Simulation summary

| Compound | System | Method | Remark | Result |
|---|---|---|---|---|
| first intermediate in the aqueous cleavage of the Si-O bond of Si(OH)3-OAl(OH)2(H2O) (a cluster model of a silicate of Al) by HF2⁻ | 3 further explicit waters, etchant at 1 mol/L, associative path; at this point: adduct | ωB97M-V/SMD//B3LYP-D4 | - | Si-F Wiberg bond order (new bond) 0.34 |
| wurtzite GaN | Fe_Ga-P_N pair, charge 0, C3v symmetry, local vibrational mode: the 2nd highest of 2, mainly a stretch of Fe-P, in a phonon gap | RPBE at r2SCAN's lattice | its lab check passed, but had no case like this | harmonic wavenumber 437 cm-1 |